[TaF₆]⁻ dissolved in water, singlet octahedral complex / B3LYP-D4/C-PCM with 12 explicit outer waters / average bond distance r(Ta–F): 1.925 Å / number of hydrogen bonds donated to outer-sphere water molecules: 0.00 / hydrogen-bond number NHB (donor: outer waters, acceptor: solute): 5